DFT results

La3NiO4 (Cmmm, #65)
functional: DFT (r2SCAN)
magnetization M: 0.00 μ_B/atom